We ran PET-OMAD-S (machine-learned potential) on CsRbSn2Br6 (cesium rubidium tin bromide) (space group R32) and found that its highest Gamma-point phonon wavenumber of the calculated cell is 152.1 1/cm.
We ran HSE06 on Cd4STeSe2 (space group Pc) and found that its highest Gamma-point phonon wavenumber of the calculated cell is 260.2 1/cm and its mixing energy relative to Cd4SSe3 and Cd4STe3 in the Pmn21 structure is 5.647 meV per atom.
When LaTaO4 (space group C2/c) is calculated with SevenNet-l3i5 (machine-learned potential), the highest Gamma-point phonon wavenumber of the calculated cell is 771.2 1/cm.
We ran PET-OMat-S (machine-learned potential) on BaMg7O8 (barium magnesium oxide) (space group P-6m2) and found that its highest Gamma-point phonon wavenumber of the calculated cell is 633.6 1/cm.